1. GaAlO3 (P2/c), (21-1) surface: r²SCAN E_surf 1.8 J m-2